DFT results

wurtzite CdS in P6₃mc, Cd-site Ti by HSE → Ti–S nearest-neighbour bond length for charge +2 2.28 Å, distance of the Ti atom from the lattice site, charge +2 0.01 Å, Ti–S nearest-neighbour bond length for charge +1 2.39 Å, distance of the Ti atom from the lattice site, charge +1 0.01 Å, Ti–S nearest-neighbour bond length for charge 0 2.48 Å, distance of the Ti atom from the lattice site, charge 0 0.02 Å